Calculated properties

* O8 Pb5 Zn3 in P4mm, no. 99: PBE+D3(BJ) lattice constant a 4.009 Å, lattice constant c 18.17 Å
* alpha-Si3N4 in P31c: DFT-PBE lattice constant a 7.814 Å, lattice constant c 5.664 Å; vs measured: a = 7.748, c = 5.617 Å (α, polycrystal, X-ray diffraction)
* ordered In$_{0.25}$Ga$_{0.75}$S in P3m1, no. 156, substitutional chlorine on the sulfur site (ClS) (site 1 of 4), 1 of 16 replaced: PBE+D3(BJ) lattice constant a 3.634 Å, lattice constant c 15.85 Å, mean distance from the doped site to its 3 nearest neighbours 2.741 Å, change in volume per atom 0.804 %
* C1 Te2 Ti2 in I4/mmm, no. 139, substitutional phosphorus on the tellurium site (PTe), 1 of 10 replaced: r2SCAN+rVV10 lattice constant a 4.138 Å, lattice constant c 13.03 Å, mean distance from the doped site to its 4 nearest neighbours 2.463 Å, change in volume per atom -1.192 %